First-principles data

Pb4CGe3 in P-4m2 was studied in rev-vdW-DF2, where its enthalpy of formation equals 0.65 eV/atom.
Within optB88-vdW, ZrNbAs2 in P63mc (remark: doubtful: it includes the strain energy of another functional's geometry) is found to have an enthalpy of formation of -0.77 eV/atom.
Within SevenNet-0 (machine-learned potential), CaMgGe in P63/mmc is found to have an enthalpy of formation of -0.49 eV/atom.
Within rVV10, ZrTiSnTe6 in P3m1 is found to have an enthalpy of formation of -0.50 eV/atom.
Within DFT (r2SCAN), SrCaMgPSb in Cmc21 is found to have an enthalpy of formation of -1.19 eV/atom.
ZnGeTeO6 in P312 was studied in DFT (r2SCAN), where its enthalpy of formation equals -1.43 eV/atom.
CsCaSb in P4/nmm was studied in DFT (LDA), where its enthalpy of formation equals -0.90 eV/atom.
Within hybrid DFT (HSE06), Zr4CuGa in I422 (remark: doubtful: it includes the strain energy of another functional's geometry) is found to have an enthalpy of formation of -0.28 eV/atom.